{"formula": "BiInS2", "sg": "P21/m, No. 11", "xc": "HSE06 with spin-orbit coupling", "decrease in the HSE06 bandgap on including SOC [eV]": 0.23}